{"formula": "Na2ScH5", "sg": "P4/mmm", "xc": "PBEsol", "heat of formation [eV per atom]": -0.1}
{"formula": "In3Ga3Sb5As", "sg": "Pm", "xc": "PBEsol", "heat of formation [eV per atom]": 0.0}
{"formula": "tetragonal Mg₃CoAu₂", "sg": "P4/mmm", "xc": "PBEsol", "heat of formation [eV per atom]": -0.3}
{"formula": "rhombohedral Co₃Ni₃Sn₂", "sg": "R3m", "xc": "r²SCAN", "heat of formation [eV per atom]": 0.0}
{"formula": "trigonal SnMo₃S₂Te₆", "sg": "P3m1", "xc": "SevenNet-l3i5 (machine-learned potential)", "remark": "doubtful: it includes the strain energy of another functional's geometry", "heat of formation [eV per atom]": -0.3}
{"formula": "trigonal Cu₃Ni₂", "sg": "P3̄m1", "xc": "PET-OMat-S (machine-learned potential)", "heat of formation [eV per atom]": 0.3}
{"formula": "hexagonal tungsten mononitride", "sg": "P6̄m2", "xc": "SCAN", "remark": "doubtful: it includes the strain energy of another functional's geometry", "heat of formation [eV per atom]": -0.1, "expt.": "formation enthalpy = -24.5 kJ/mol, or -0.127 eV/atom (δ, WC-type, 298 K)"}
{"formula": "trigonal Ti₃Mo₃C₄", "sg": "P3m1", "xc": "mBEEF", "remark": "doubtful: it includes the strain energy of another functional's geometry", "heat of formation [eV per atom]": -0.2}
{"formula": "trigonal Hf₂PtS₄Te₂", "sg": "P3m1", "xc": "HSE06+D3(BJ)", "remark": "doubtful: it includes the strain energy of another functional's geometry", "heat of formation [eV per atom]": -1.2}
{"formula": "In2NbBr6", "sg": "C2/m", "xc": "LAK", "remark": "doubtful: it includes the strain energy of another functional's geometry", "heat of formation [eV per atom]": -1.2}
{"formula": "orthorhombic In₃Al₂Sb₂As₃", "sg": "Imm2", "xc": "AM05", "remark": "doubtful: it includes the strain energy of another functional's geometry", "heat of formation [eV per atom]": -0.2}
{"formula": "Ga2SiO5", "sg": "Pnma", "xc": "r²SCAN", "heat of formation [eV per atom]": -2.4}
{"formula": "tetragonal TiFeN", "sg": "P4/nmm", "xc": "RPA@PBEsol", "remark": "doubtful: it includes the strain energy of another functional's geometry", "heat of formation [eV per atom]": -1.1}
{"formula": "tetragonal Pb₄SnSTe₄", "sg": "I4/mmm", "xc": "LDA", "heat of formation [eV per atom]": -0.4}
{"formula": "orthorhombic FeRhPtAu₅", "sg": "Pmm2", "xc": "r²SCAN+rVV10", "remark": "doubtful: it includes the strain energy of another functional's geometry", "heat of formation [eV per atom]": 0.1}
{"formula": "tetragonal KCeRu₂O₆", "sg": "P4/mmm", "xc": "PBEsol", "heat of formation [eV per atom]": -1.8}